Relaxed structures from a DFT study of Na on Al's site at the threading edge (a-type) dislocation in AlN (P63mc)

They can include metastable forms and reference structures, such as a clean host or a free molecule. Learned potentials proposed many of the starting structures, and made any amorphous part.

The defect in the dipole's cell (Al339N340Na, charge +2), relaxed in r2SCAN:
680
Lattice="26.4386 0 -0.0002 1.6211 26.9622 -0.0001 0 0 9.9566" pbc="T T T"
Al 22.23 10.869 -0.001
Al 25.228 10.874 0.002
Al 1.753 11.031 -0.001
Al 23.729 13.505 0.017
Al 26.658 13.672 0.003
Al 3.138 13.914 0.001
Al 25.093 16.273 0.001
Al 1.551 16.562 0.022
Al 19.469 16.561 0.005
Al 4.49 16.808 0.001
Na 23.728 19.556 0.736
N 9.044 9.101 1.845
N 21.184 19.224 1.773
N 26.208 19.217 1.805
N 18.853 0.23 1.902
N 22.115 0.155 1.899
N 25.378 0.186 1.902
N 2.248 0.319 1.902
N 15.549 0.404 1.903
N 5.579 0.485 1.903
N 12.225 0.605 1.906
N 8.916 0.685 1.911
N 20.519 2.838 1.897
N 23.737 2.812 1.897
N 0.534 2.869 1.9
N 17.281 2.945 1.901
N 3.814 3.003 1.904
N 13.99 3.126 1.905
N 7.154 3.204 1.898
N 10.62 3.36 1.917
N 22.153 5.486 1.894
N 25.307 5.495 1.895
N 2.027 5.588 1.897
N 18.997 5.558 1.895
N 15.821 5.705 1.901
N 5.189 5.76 1.885
N 12.599 5.938 1.909
N 9.419 6.424 1.896
N 20.682 8.218 1.887
N 23.73 8.171 1.889
N 26.78 8.231 1.89
N 3.36 8.383 1.892
N 17.669 8.358 1.887
N 6.328 8.562 1.894
N 14.717 8.562 1.884
N 11.893 8.875 1.855
N 22.238 10.889 1.883
N 25.222 10.893 1.886
N 1.745 11.043 1.887
N 19.279 11.031 1.881
N 16.356 11.243 1.883
N 4.677 11.255 1.891
N 13.464 11.487 1.874
N 7.523 11.589 1.876
N 10.54 11.676 1.866
N 23.73 13.559 1.888
N 20.807 13.684 1.873
N 26.653 13.688 1.88
N 3.122 13.938 1.892
N 17.903 13.928 1.883
N 14.986 14.143 1.879
N 6.025 14.194 1.883
N 9.018 14.319 1.877
N 12.034 14.305 1.875
N 22.316 16.315 1.852
N 25.138 16.324 1.868
N 1.556 16.601 1.903
N 19.462 16.6 1.89
N 4.487 16.828 1.886
N 16.53 16.808 1.88
N 7.488 16.968 1.883
N 10.526 17.01 1.881
N 13.554 16.956 1.88
N 2.8 19.446 1.874
N 18.203 19.452 1.868
N 5.868 19.59 1.886
N 15.167 19.593 1.882
N 8.973 19.67 1.887
N 12.081 19.671 1.885
N 23.736 21.708 1.856
N 20.275 21.938 1.917
N 27.192 21.924 1.916
N 4.071 22.127 1.898
N 16.966 22.159 1.896
N 7.322 22.269 1.896
N 10.535 22.327 1.895
N 13.738 22.29 1.895
N 22.081 24.468 1.907
N 25.38 24.452 1.907
N 2.283 24.611 1.903
N 18.748 24.657 1.903
N 5.609 24.787 1.9
N 8.91 24.94 1.901
N 15.437 24.855 1.901
N 12.166 24.969 1.901
Al 19.591 18.406 2.45
Al 18.881 2.038 2.479
Al 22.121 1.963 2.478
Al 25.36 1.991 2.48
Al 2.192 2.108 2.482
Al 15.603 2.204 2.48
Al 5.498 2.257 2.479
Al 12.274 2.415 2.48
Al 8.924 2.508 2.48
Al 20.558 4.637 2.481
Al 23.729 4.609 2.482
Al 0.465 4.664 2.484
Al 17.375 4.743 2.481
Al 3.634 4.787 2.487
Al 6.68 4.863 2.517
Al 14.154 4.921 2.48
Al 10.829 5.184 2.472
Al 22.19 7.278 2.485
Al 25.269 7.287 2.486
Al 1.895 7.382 2.49
Al 19.129 7.352 2.485
Al 4.914 7.544 2.493
Al 16.113 7.498 2.485
Al 13.165 7.703 2.481
Al 7.928 7.775 2.459
Al 10.395 8.043 2.453
Al 20.718 10.004 2.486
Al 23.73 9.954 2.488
Al 26.743 10.017 2.49
Al 3.276 10.18 2.489
Al 17.751 10.155 2.482
Al 6.221 10.394 2.481
Al 14.826 10.365 2.48
Al 11.944 10.639 2.479
Al 9.056 10.795 2.483
Al 22.233 12.657 2.491
Al 25.227 12.661 2.495
Al 1.739 12.829 2.489
Al 19.284 12.816 2.481
Al 16.374 13.044 2.48
Al 4.658 13.065 2.485
Al 13.463 13.271 2.48
Al 7.552 13.351 2.487
Al 10.527 13.428 2.483
Al 23.729 15.307 2.497
Al 20.801 15.445 2.483
Al 26.654 15.449 2.495
Al 3.104 15.737 2.494
Al 17.92 15.725 2.484
Al 14.996 15.933 2.479
Al 6.028 15.975 2.486
Al 9.019 16.094 2.483
Al 12.027 16.079 2.481
Al 1.408 18.403 2.463
Al 4.386 18.616 2.478
Al 16.633 18.601 2.472
Al 13.601 18.74 2.476
Al 7.445 18.751 2.478
Al 10.528 18.793 2.477
Al 21.859 20.912 2.511
Al 25.616 20.937 2.515
Al 2.496 21.213 2.477
Al 18.532 21.222 2.469
Al 5.74 21.371 2.475
Al 15.31 21.377 2.473
Al 8.944 21.455 2.476
Al 12.125 21.457 2.475
Al 23.726 23.565 2.462
Al 20.365 23.743 2.474
Al 27.095 23.725 2.475
Al 3.99 23.912 2.477
Al 17.044 23.95 2.475
Al 7.291 24.059 2.476
Al 10.543 24.119 2.477
Al 13.777 24.084 2.476
Al 22.094 26.297 2.475
Al 25.367 26.279 2.476
Al 2.24 26.408 2.478
Al 18.787 26.461 2.477
Al 5.564 26.573 2.479
Al 8.905 26.74 2.478
Al 15.472 26.656 2.477
Al 12.181 26.775 2.477
Al 22.274 17.999 2.565
Al 25.138 17.988 2.649
N 23.691 19.12 2.873
N 6.76 4.964 4.334
N 10.418 8.024 4.323
N 9.06 10.759 4.341
N 22.123 1.979 4.387
N 25.364 2.013 4.387
N 2.2 2.142 4.389
N 18.88 2.057 4.387
N 15.6 2.23 4.391
N 5.527 2.332 4.39
N 12.267 2.447 4.399
N 8.913 2.555 4.406
N 20.56 4.646 4.383
N 23.732 4.62 4.383
N 0.468 4.677 4.384
N 3.647 4.81 4.384
N 17.38 4.753 4.384
N 14.164 4.933 4.388
N 10.846 5.196 4.398
N 19.132 7.346 4.375
N 22.193 7.277 4.377
N 25.272 7.286 4.378
N 1.9 7.375 4.379
N 4.915 7.527 4.375
N 16.118 7.482 4.373
N 7.906 7.62 4.37
N 13.174 7.677 4.367
N 23.732 9.945 4.375
N 20.712 9.991 4.372
N 26.755 10.002 4.376
N 17.739 10.133 4.371
N 3.294 10.155 4.376
N 14.814 10.339 4.371
N 6.239 10.351 4.381
N 11.939 10.62 4.355
N 22.226 12.64 4.372
N 25.24 12.641 4.376
N 1.77 12.792 4.374
N 19.263 12.787 4.368
N 4.681 13.034 4.379
N 16.357 13.019 4.371
N 7.568 13.326 4.365
N 13.449 13.25 4.365
N 10.521 13.407 4.358
N 23.739 15.271 4.367
N 20.777 15.401 4.36
N 26.702 15.386 4.369
N 3.124 15.713 4.381
N 17.91 15.703 4.37
N 14.986 15.915 4.37
N 6.043 15.956 4.373
N 9.023 16.082 4.369
N 12.021 16.067 4.367
N 22.227 17.903 4.399
N 1.474 18.39 4.358
N 19.577 18.389 4.352
N 4.413 18.609 4.376
N 16.626 18.59 4.372
N 13.597 18.736 4.374
N 7.453 18.75 4.376
N 10.529 18.793 4.375
N 21.847 20.943 4.449
N 2.49 21.223 4.402
N 18.539 21.227 4.396
N 5.737 21.389 4.389
N 15.314 21.388 4.386
N 8.943 21.47 4.384
N 12.126 21.469 4.383
N 23.726 23.579 4.389
N 20.361 23.776 4.39
N 27.094 23.753 4.391
N 3.993 23.946 4.39
N 17.042 23.975 4.39
N 7.293 24.091 4.39
N 10.543 24.144 4.388
N 13.775 24.107 4.389
N 22.092 26.317 4.389
N 25.37 26.299 4.389
N 2.245 26.441 4.39
N 18.782 26.491 4.39
N 5.576 26.621 4.39
N 15.465 26.686 4.393
N 8.907 26.78 4.394
N 12.175 26.806 4.394
N 25.281 17.873 4.468
N 25.609 20.92 4.453
Al 23.768 18.827 4.791
Al 22.113 0.181 4.966
Al 25.381 0.217 4.965
Al 18.846 0.259 4.964
Al 2.249 0.352 4.968
Al 15.545 0.433 4.966
Al 5.587 0.524 4.966
Al 12.225 0.628 4.967
Al 8.923 0.701 4.967
Al 23.736 2.831 4.967
Al 0.529 2.89 4.967
Al 20.519 2.856 4.966
Al 3.803 3.028 4.965
Al 17.284 2.964 4.965
Al 14 3.145 4.965
Al 7.176 3.245 4.971
Al 10.639 3.377 4.967
Al 22.153 5.492 4.968
Al 25.302 5.502 4.969
Al 2.014 5.595 4.968
Al 19.004 5.562 4.965
Al 15.84 5.706 4.962
Al 5.174 5.769 4.966
Al 12.646 5.934 4.959
Al 9.532 6.491 4.965
Al 20.68 8.208 4.971
Al 23.728 8.165 4.973
Al 26.779 8.223 4.974
Al 17.669 8.342 4.97
Al 3.357 8.376 4.977
Al 6.329 8.546 4.977
Al 14.723 8.544 4.97
Al 11.901 8.869 4.968
Al 9.063 9.067 4.983
Al 22.231 10.868 4.978
Al 25.229 10.871 4.981
Al 1.763 11.016 4.979
Al 19.264 11.003 4.973
Al 4.691 11.232 4.975
Al 16.343 11.218 4.969
Al 13.455 11.472 4.969
Al 7.546 11.567 4.977
Al 10.537 11.659 4.971
Al 23.732 13.517 4.983
Al 20.779 13.638 4.981
Al 26.689 13.634 4.989
Al 3.146 13.909 4.975
Al 17.882 13.899 4.968
Al 14.969 14.122 4.969
Al 6.049 14.173 4.976
Al 9.026 14.309 4.972
Al 12.025 14.291 4.97
Al 22.291 16.188 5.019
Al 25.196 16.172 5.043
Al 1.579 16.575 4.965
Al 19.446 16.573 4.956
Al 4.511 16.813 4.977
Al 16.515 16.789 4.97
Al 13.545 16.945 4.97
Al 7.499 16.961 4.973
Al 10.526 17.006 4.971
Al 21.113 19.221 5.042
Al 2.851 19.442 4.984
Al 18.185 19.441 4.975
Al 5.888 19.594 4.976
Al 15.158 19.591 4.972
Al 8.98 19.675 4.972
Al 12.08 19.674 4.971
Al 23.718 21.785 5.037
Al 20.242 21.992 4.983
Al 27.216 21.972 4.99
Al 4.081 22.159 4.977
Al 16.958 22.181 4.973
Al 7.327 22.291 4.971
Al 10.537 22.342 4.969
Al 13.736 22.305 4.969
Al 22.064 24.507 4.961
Al 25.391 24.491 4.961
Al 2.291 24.649 4.97
Al 18.736 24.693 4.968
Al 5.616 24.822 4.97
Al 15.432 24.88 4.968
Al 8.915 24.963 4.968
Al 12.166 24.988 4.967
Al 26.379 19.195 5.065
N 23.735 19.053 6.582
N 11.889 8.874 6.832
N 9.043 9.101 6.823
N 10.54 11.676 6.842
N 19.449 16.589 6.847
N 18.848 0.239 6.878
N 22.115 0.162 6.879
N 25.383 0.196 6.878
N 2.249 0.321 6.879
N 15.547 0.406 6.881
N 5.58 0.488 6.876
N 12.225 0.606 6.885
N 8.916 0.688 6.888
N 20.519 2.841 6.876
N 23.738 2.815 6.876
N 0.535 2.872 6.878
N 17.28 2.948 6.878
N 3.814 3.004 6.881
N 13.991 3.127 6.883
N 7.157 3.217 6.878
N 10.623 3.362 6.895
N 22.153 5.486 6.872
N 25.308 5.495 6.873
N 2.03 5.588 6.875
N 18.997 5.559 6.874
N 15.822 5.705 6.88
N 5.2 5.754 6.872
N 12.607 5.936 6.89
N 9.448 6.433 6.886
N 20.681 8.217 6.865
N 23.73 8.171 6.867
N 26.782 8.23 6.868
N 3.365 8.381 6.87
N 17.667 8.358 6.865
N 6.331 8.562 6.863
N 14.715 8.562 6.859
N 22.237 10.887 6.861
N 25.224 10.891 6.864
N 1.749 11.039 6.868
N 19.278 11.029 6.862
N 16.354 11.241 6.86
N 4.678 11.253 6.867
N 13.463 11.487 6.852
N 7.524 11.589 6.852
N 23.73 13.552 6.854
N 20.802 13.683 6.863
N 26.662 13.682 6.872
N 3.128 13.93 6.868
N 17.899 13.922 6.86
N 14.984 14.141 6.857
N 6.028 14.192 6.861
N 9.019 14.318 6.856
N 12.034 14.305 6.853
N 22.309 16.29 6.87
N 25.155 16.273 6.891
N 1.573 16.589 6.86
N 4.498 16.827 6.866
N 16.524 16.806 6.86
N 7.492 16.968 6.862
N 10.526 17.01 6.86
N 13.552 16.956 6.858
N 21.089 19.246 6.918
N 26.38 19.241 6.941
N 2.838 19.436 6.877
N 18.187 19.442 6.868
N 5.883 19.59 6.87
N 15.16 19.593 6.866
N 8.977 19.67 6.867
N 12.08 19.671 6.866
N 23.723 21.818 6.928
N 27.193 21.944 6.889
N 20.265 21.963 6.886
N 4.07 22.128 6.881
N 16.967 22.158 6.879
N 7.323 22.271 6.875
N 10.536 22.328 6.874
N 13.738 22.291 6.874
N 22.069 24.497 6.878
N 25.39 24.481 6.878
N 2.284 24.617 6.882
N 18.744 24.664 6.882
N 5.609 24.788 6.878
N 8.91 24.942 6.879
N 15.437 24.856 6.88
N 12.165 24.971 6.88
Al 22.439 18.083 7.347
Al 25.029 18.07 7.341
Al 25.558 20.939 7.411
Al 21.894 20.955 7.408
Al 18.544 21.216 7.447
Al 23.725 23.646 7.435
Al 18.879 2.043 7.457
Al 22.121 1.969 7.457
Al 25.362 1.996 7.458
Al 2.192 2.109 7.462
Al 15.603 2.205 7.459
Al 5.495 2.253 7.47
Al 12.275 2.415 7.461
Al 8.926 2.511 7.468
Al 20.558 4.638 7.46
Al 23.73 4.611 7.46
Al 0.466 4.665 7.464
Al 17.375 4.745 7.461
Al 3.636 4.786 7.474
Al 14.156 4.921 7.463
Al 10.836 5.184 7.466
Al 22.19 7.278 7.463
Al 25.27 7.287 7.465
Al 1.897 7.382 7.47
Al 19.129 7.353 7.463
Al 4.919 7.543 7.482
Al 16.112 7.498 7.464
Al 13.166 7.704 7.465
Al 7.919 7.807 7.501
Al 10.398 8.044 7.46
Al 20.718 10.003 7.464
Al 23.73 9.954 7.466
Al 26.744 10.016 7.469
Al 3.279 10.178 7.471
Al 17.75 10.155 7.462
Al 6.22 10.398 7.466
Al 14.825 10.365 7.459
Al 11.944 10.639 7.462
Al 9.057 10.799 7.467
Al 22.234 12.656 7.467
Al 25.226 12.66 7.471
Al 1.745 12.825 7.471
Al 19.282 12.816 7.462
Al 16.372 13.042 7.457
Al 4.661 13.062 7.463
Al 13.462 13.27 7.458
Al 7.553 13.35 7.467
Al 10.528 13.427 7.463
Al 23.728 15.29 7.491
Al 20.795 15.457 7.466
Al 26.67 15.453 7.484
Al 3.111 15.731 7.459
Al 17.918 15.72 7.452
Al 14.993 15.931 7.457
Al 6.033 15.972 7.464
Al 9.021 16.093 7.462
Al 12.027 16.079 7.459
Al 1.453 18.365 7.481
Al 19.573 18.368 7.459
Al 4.406 18.612 7.464
Al 16.626 18.597 7.456
Al 13.598 18.739 7.457
Al 7.451 18.75 7.46
Al 10.529 18.792 7.458
Al 2.481 21.205 7.45
Al 5.738 21.372 7.455
Al 15.312 21.377 7.453
Al 8.944 21.456 7.456
Al 12.126 21.457 7.455
Al 27.091 23.734 7.455
Al 20.364 23.757 7.454
Al 3.987 23.911 7.457
Al 17.046 23.95 7.455
Al 7.29 24.059 7.456
Al 10.543 24.119 7.456
Al 13.778 24.084 7.455
Al 22.086 26.315 7.452
Al 25.375 26.296 7.452
Al 2.241 26.412 7.457
Al 18.785 26.466 7.456
Al 5.564 26.572 7.459
Al 8.906 26.74 7.458
Al 15.472 26.656 7.456
Al 12.18 26.776 7.457
Al 6.667 4.848 7.586
N 13.196 7.679 9.347
N 10.439 8.017 9.317
N 14.819 10.341 9.35
N 11.943 10.618 9.335
N 9.064 10.771 9.32
N 22.227 12.638 9.349
N 19.279 12.808 9.349
N 16.364 13.023 9.349
N 7.564 13.328 9.344
N 13.453 13.251 9.344
N 10.524 13.41 9.338
N 20.827 15.463 9.347
N 17.936 15.708 9.348
N 14.997 15.917 9.349
N 9.018 16.083 9.348
N 12.025 16.068 9.346
N 22.869 18.004 9.257
N 24.586 18.002 9.254
N 19.743 18.345 9.346
N 22.122 1.986 9.365
N 25.367 2.018 9.366
N 2.2 2.139 9.368
N 18.877 2.062 9.366
N 15.599 2.23 9.37
N 5.513 2.298 9.373
N 12.264 2.446 9.379
N 8.91 2.545 9.386
N 20.56 4.648 9.361
N 23.733 4.622 9.361
N 0.47 4.679 9.363
N 3.65 4.808 9.366
N 17.379 4.755 9.363
N 14.161 4.933 9.369
N 6.803 4.967 9.363
N 10.835 5.196 9.383
N 19.135 7.347 9.353
N 22.193 7.278 9.355
N 25.272 7.288 9.356
N 1.897 7.376 9.358
N 4.906 7.529 9.356
N 16.129 7.484 9.351
N 7.888 7.725 9.369
N 23.732 9.947 9.353
N 20.713 9.993 9.35
N 26.753 10.005 9.355
N 17.745 10.14 9.35
N 3.284 10.165 9.357
N 6.226 10.364 9.361
N 25.235 12.642 9.353
N 1.748 12.821 9.357
N 4.67 13.042 9.358
N 23.73 15.231 9.353
N 26.633 15.466 9.364
N 3.091 15.721 9.357
N 6.028 15.959 9.352
N 1.272 18.347 9.371
N 4.34 18.604 9.363
N 16.687 18.586 9.356
N 7.431 18.749 9.358
N 13.616 18.735 9.355
N 10.528 18.792 9.355
N 21.924 20.986 9.359
N 25.53 20.978 9.363
N 2.451 21.21 9.373
N 18.575 21.216 9.37
N 5.724 21.382 9.367
N 15.326 21.382 9.364
N 8.94 21.467 9.363
N 12.13 21.466 9.362
N 23.727 23.682 9.362
N 20.37 23.775 9.376
N 27.086 23.756 9.376
N 3.983 23.934 9.37
N 17.049 23.968 9.369
N 7.29 24.083 9.369
N 10.543 24.139 9.366
N 13.777 24.102 9.367
N 22.084 26.336 9.369
N 25.378 26.319 9.369
N 2.244 26.44 9.369
N 18.782 26.49 9.37
N 5.569 26.605 9.369
N 15.466 26.683 9.372
N 8.905 26.771 9.373
N 12.175 26.801 9.373
Al 22.113 0.189 9.943
Al 25.385 0.224 9.945
Al 2.249 0.349 9.945
Al 18.843 0.266 9.945
Al 15.544 0.432 9.945
Al 5.58 0.512 9.944
Al 12.224 0.626 9.944
Al 8.919 0.698 9.944
Al 23.737 2.833 9.945
Al 0.532 2.892 9.945
Al 20.518 2.858 9.944
Al 3.808 3.023 9.94
Al 17.282 2.966 9.944
Al 13.997 3.146 9.943
Al 7.151 3.251 9.931
Al 10.629 3.378 9.943
Al 22.154 5.493 9.946
Al 25.304 5.503 9.947
Al 2.021 5.595 9.945
Al 19.003 5.564 9.944
Al 15.839 5.709 9.94
Al 5.207 5.758 9.926
Al 12.636 5.943 9.931
Al 9.475 6.498 9.912
Al 20.681 8.21 9.949
Al 17.675 8.346 9.948
Al 14.731 8.543 9.948
Al 11.909 8.856 9.942
Al 9.065 9.062 9.937
Al 19.271 11.015 9.949
Al 16.347 11.221 9.948
Al 13.457 11.47 9.947
Al 10.54 11.659 9.95
Al 17.888 13.902 9.949
Al 14.972 14.122 9.948
Al 9.024 14.308 9.95
Al 12.027 14.292 9.949
Al 22.363 16.269 9.945
Al 16.532 16.786 9.949
Al 13.552 16.944 9.95
Al 10.526 17.005 9.95
Al 21.325 19.227 9.859
Al 26.112 19.215 9.872
Al 18.278 19.428 9.942
Al 15.191 19.586 9.948
Al 8.97 19.672 9.95
Al 12.087 19.671 9.948
Al 23.728 21.894 9.863
Al 27.177 21.959 9.949
Al 4.061 22.142 9.949
Al 16.975 22.169 9.946
Al 7.32 22.283 9.948
Al 10.537 22.337 9.947
Al 13.742 22.3 9.946
Al 22.059 24.534 9.947
Al 25.397 24.519 9.947
Al 2.286 24.645 9.948
Al 18.74 24.689 9.947
Al 5.609 24.811 9.947
Al 15.436 24.876 9.946
Al 8.914 24.957 9.946
Al 12.166 24.984 9.945
Al 23.729 8.166 9.951
Al 26.779 8.225 9.953
Al 3.355 8.377 9.954
Al 6.329 8.546 9.953
Al 4.686 11.238 9.955
Al 7.545 11.565 9.954
Al 20.802 13.667 9.95
Al 6.044 14.173 9.955
Al 7.491 16.959 9.953
Al 2.742 19.427 9.951
Al 5.85 19.587 9.952
Al 20.281 21.975 9.953
